Simulation summary

| crystal | space group | case | theory | remark | magnetization M [μ_B/atom] | measured |
|---|---|---|---|---|---|---|
| iron monosilicide | Fm-3m | - | PBE | not the ground state | 0.58 | FeSi (phase not stated): saturation moment per atom 0.1 μB (5 K, disordered alloy, per Fe atom, magnetisation measurements) |
| BaCrSb2 | I4/mmm | +1.5% [001] uniaxial strain, lateral dimensions fixed | PBE | - | 0.00 | - |
| NdAuPb | P-3m1 | - | PBEsol | - | 1.25 | - |
| VTa2NbS8 | Pmmm | -2% biaxial strain in the (001) plane | PBEsol | - | 0.03 | - |
| Fe4Ti4Si7 | I4/mmm | - | PBE | - | 0.12 | - |
| V7FeO12F4 | Amm2 | - | PBE+U | - | 0.62 | - |
| PbCaFeBiO6 | F-43m | - | PBE | - | 0.29 | - |
| BaBVO5 | P3_221 | - | PBE+U | - | 0.00 | - |
| iron digermanide | Fmmm | - | PW91 | - | 0.00 | - |
| calcite-type iron borate | - | FM | HSE03 | - | 1.00 | - |
| CdCrSi | C2 | - | LDA | - | 0.00 | - |
| Zr2CrB2 | P4/mbm | biaxially strained by +3% in the (001) plane | PBE | not the ground state | 0.20 | - |